Computed values

r²SCAN run on Co3Si (101) (I4/mcm, #140), 8.0-Å-thick slab (remark: doubtful) finished: electron work function = 4.85 eV
TM run on Hf4CuZn (110) (P4/mmm, #123), 4.5-Å-thick slab finished: electron work function = 4.22 eV
vdW-DF2 run on BaCu2Al (010) (Pmmn, #59), 3.5-Å-thick slab finished: electron work function = 3.43 eV
GGA-PBEsol run on Zr2MoGe2 (100) (P4/mbm, #127), 6.8-Å-thick slab finished: electron work function = 4.02 eV